Simulation summary

- PtPS (space group P2<sub>1</sub>3, #198), (001)-oriented surface, 8.7 Å film: r2SCAN meta-GGA work function φ 5.42 eV
- Rb<sub>2</sub>NaMnH<sub>6</sub> (space group P-3m1, #164), neutral Mn-site vacancy, 60-atom cell: r2SCAN+rVV10 calculated widest DOS gap near the Fermi level E<sub>F</sub> 1.509 eV, calculated gap between the highest occupied and lowest unoccupied levels 0.035 eV
- Hf<sub>5</sub>Ga<sub>3</sub> (space group P6<sub>3</sub>/mcm, #193), neutral Ga self-interstitial, 32-atom cell, Ga-rich: DFT (PBEsol) defect formation enthalpy ΔH<sub>f</sub> 0.09 eV
- V3Ni2 (space group I4/mmm), (101) surface, 9.9 Å film: r2SCAN meta-GGA density of states within about 0.2 eV of the Fermi energy 1.179 states/eV per atom
- LaTi2Zn9 (space group C2/m): r2SCAN meta-GGA unit-cell edge length a 8.999 Å, cell length b 5.196 Å, unit-cell edge length c 8.850 Å
- MoWOsTe<sub>4</sub> (space group P-1, #2): mBEEF (remark: doubtful: it includes the strain energy of another functional's geometry) excess enthalpy over a mechanical mixture of P-1 Mo<sub>2</sub>OsTe<sub>4</sub> and P-1 W<sub>2</sub>OsTe<sub>4</sub> -3.879 meV atom⁻¹
- NiMoO<sub>4</sub> (space group Cmcm, #63), (110)-oriented surface, 9.4 Å film: PET-OMat-S (machine-learned potential) surface formation energy 2.30 J m-2
- MgCd<sub>2</sub>Zn<sub>2</sub>Se<sub>5</sub> (space group R3m, #160): MACE-MPA-0 (machine-learned potential) minimum optical phonon frequency ω<sub>min</sub> at the Γ point (imaginary modes negative) 25.61 cm⁻¹
- FeRhNi2 (space group I4/mmm), (100) surface, 3.6 Å film: PET-OMat-S (machine-learned potential) surface formation energy 2.26 J m-2
- Sc<sub>2</sub>FePt (space group P4/mmm, #123), (110)-oriented surface, 4.5 Å film: r2SCAN meta-GGA surface formation energy 1.67 J m-2
- Hf<sub>3</sub>N<sub>2</sub>O<sub>3</sub> (space group Cmc2<sub>1</sub>, #36): HSE06 hybrid DFT unit-cell edge length a 3.941 Å, cell length b 10.63 Å, unit-cell edge length c 10.71 Å
- La<sub>2</sub>Pd<sub>3</sub>AuAs<sub>4</sub> (space group P-4m2, #115), neutral interstitial O, 30-atom cell, from the pure elements: optPBE-vdW (remark: doubtful: it includes the strain energy of another functional's geometry) defect formation enthalpy ΔH<sub>f</sub> -1.96 eV